DFT results

Si-doped Zn₂SnO₄ (P₄₁₂₂), 12.5% Si_Sn, 1.5×10²¹ cm⁻³ (periodic array of neutral dopants, at the undoped r2SCAN lattice, site symmetry 2) was studied in r2SCAN meta-GGA (remark: not checked against measurements), where its average distance from Si to its nearest neighbors equals 1.842 Å, its min. NN distance of Si equals 1.785 Å, its d_max(Si–NN) equals 1.897 Å, its displacement of the Si atom from its ideal lattice site equals 0.03 Å and its avg. NN bond length of the replaced host atom (undoped) equals 2.076 Å.